First-principles data

When an In atom (bonded to 5 O; to 6 O without the defect; 3.53 Å from the defect) at interstitial H (charge -1; as H on metal; nearest metals In at 1.7 Å, Ga at 2.7 Å, Zn at 3.0 Å, Zn at 3.3 Å and Ga at 3.5 Å) in low-density amorphous structure of InGaZnO4 at 5.24 grams per cubic centimetre is calculated with r2SCAN meta-GGA (remark: not checked against measurements; a learned potential made the glass; usually not the lowest form at this charge; without the cell's charged background, about 0.2 eV higher per unit of positive charge; with the core hole its sign may differ), the ΔEB(In 1s, initial state) with respect to the pristine-film In average is 0.41 eV and the change in the atom's initial-state In 1s binding energy on introducing the defect is -0.10 eV.